Simulation summary

Bi1 Ca1 Co1 O5 (P2₁/c, no. 14) | HSE | largest unsigned sphere-projected magnetic moment among cobalt sites 2.93 μ_B | largest unsigned sphere-projected magnetic moment among oxygen sites 0.23 μ_B
Au3 Pd2 Ti2 (C2/m, no. 12) | r²SCAN | reflectance at 450 nm 52 % | reflectance at 550 nm 55 % | reflectance at 633 nm 56 % | reflectance at 650 nm 56 %
Al5 Au1 La1 Pt1 (Imm2, no. 44) | r²SCAN | real part of the dielectric constant at a wavelength of 633 nm 4.2 | ε″(633 nm) 28
Ru5 Sc2 Si2 Ti1 (P4/mbm, no. 127) | r²SCAN | average atomic basin volume of scandium from Bader analysis 10.4 Å^3 | average atomic basin volume of titanium from Bader analysis 9.5 Å^3 | average atomic basin volume of ruthenium from Bader analysis 19.9 Å^3 | average atomic basin volume of silicon from Bader analysis 9.9 Å^3